Crystal & System & Method & Remark & Gibbs energy barrier at 25 °C (largest rise from the reactants or any minimum reached first) [kJ/mol] & Log10 of the Eyring rate per bond in s⁻¹ (25 °C, 1 mol/L of etchant) \\
\hline
Si–N bond rupture upon H3PO4 attack on the silicon nitride model compound Si(OH)3-NHSiH3 in aqueous media & 1 additional explicit water molecule(s), etchant 1 mol/L, associative pathway & LC-ωPBE-D3(BJ)/SMD//B3LYP-D4 & this method missed its lab check; ωB97M-V's Si-N barriers are far below those from measured etch rates & 34.8 & 6.7 \\